Calculations on Sn2Si3Ge5 [C2] with DFT (PBE) yield an orientationally averaged effective hole mass (harmonic average) of 0.091 m_0.
With DFT (PBEsol), we obtain for Al8P7As [Cm] (+2% biaxial strain in the (010) plane, other dimensions held) (remark: doubtful) an orientationally averaged effective hole mass (harmonic average) of 0.370 m_0.
With r²SCAN+rVV10, we obtain for hafnium(IV) silicate (HfSiO4) [P-6m2] ((0001) in-plane biaxial strain of -4.5%) an orientationally averaged effective hole mass (harmonic average) of 1.731 m_0, a strain energy per atom of 40.76 meV per atom and an average in-plane stress (tensile positive) of -6.024 GPa.
With DFT (PBE), we obtain for InSc3YN5 [Cm] (uniaxial strain ∥ [010]: +2.4%) an orientationally averaged effective hole mass (harmonic average) of 0.561 m_0.
Calculations on AuNaO [Cmme] with DFT (PBE) (remark: doubtful) yield an orientationally averaged effective hole mass (harmonic average) of 1.657 m_0.
Calculations on GeSi2N4 [P21/m] (P = 10 GPa) with vdW-DF-C09 yield an orientationally averaged effective hole mass (harmonic average) of 1.049 m_0.
Calculations on TiGeSiO6 [P2] (uniaxial strain ∥ [010]: -3%) with GLLB-SC (remark: doubtful) yield an orientationally averaged effective hole mass (harmonic average) of 3.482 m_0.
With GLLB-SC, we obtain for cubic barium zirconium oxide (remark: doubtful) an orientationally averaged effective hole mass (harmonic average) of 1.496 m_0.
With DFT (PBE), we obtain for Ti2ZrBa3O9 [Pmm2] (remark: doubtful) an orientationally averaged effective hole mass (harmonic average) of 1.250 m_0.
Calculations on zirconium disulphide (ZrS2) [P-3m1] ((0001) in-plane biaxial strain of -0.5%) with PBE+D3(BJ) yield an orientationally averaged effective hole mass (harmonic average) of 0.609 m_0, a strain energy per atom of 0.598 meV per atom and an average in-plane stress (tensile positive) of -0.819 GPa.
With r2SCAN meta-GGA, we obtain for Al2GaScN4 [Pm] (remark: doubtful) an orientationally averaged effective hole mass (harmonic average) of 1.571 m_0.
With DFT (PBEsol), we obtain for Cd3SSe2 [Imm2] an orientationally averaged effective hole mass (harmonic average) of 0.169 m_0.